NiK2Br2Cl2 in Fmmm by r²SCAN+U+rVV10 -> heat of formation -1.4 eV atom⁻¹